| crystal | space group | case | method | remark | result |
|---|---|---|---|---|---|
| clean Pt(111) surface | - | surface Pt atom (bonded to 9 Pt, and to Mo of the adsorbate; level with the adsorbate-free surface's top heavy atom) beside the adsorbed product of the step MoO2Cl2 → MoOCl2* + O*, 0.94 nm⁻² coverage | r2SCAN on r2SCAN+rVV10 geometries | the program warned about the relaxation's electronic state; the product may have lower forms | ground-state Bader charge of Pt -0.12 e; net Bader charge of the core-ionized platinum atom, core-hole charge included -0.05 e |
| Ru | Fm-3m | Pt on Ru's site at the coherent twin boundary on (111) | r²SCAN | - | Bader charge on Pt at the site closest to the fault plane -0.56 e; shortest interatomic distance from Pt at the site adjacent to the fault plane (closest site) 2.687 Å; Q_Bader(Pt), far from the fault -0.57 e; Pt nearest-neighbour distance far from the fault plane 2.708 Å; relaxation volume Ω_rel in the bulk-like region distant from the fault 1.6 Å^3 |